* SiGe7 (space group Cm): r²SCAN ΔE_mix vs. P63/mmc Si and P63/mmc Ge 5.693 meV atom⁻¹
* SiGe (space group Cmc21): Tersoff (force field) ΔE_mix vs. P63/mmc Si and P63/mmc Ge 8.960 meV atom⁻¹
* Si7Ge (space group Cm): DFT-LDA (remark: doubtful: it includes the strain energy of another functional's geometry) ΔE_mix vs. P63/mmc Si and P63/mmc Ge 5.906 meV atom⁻¹
* Si3Ge (space group P3m1): r²SCAN ΔE_mix vs. P63/mmc Si and P63/mmc Ge 7.924 meV atom⁻¹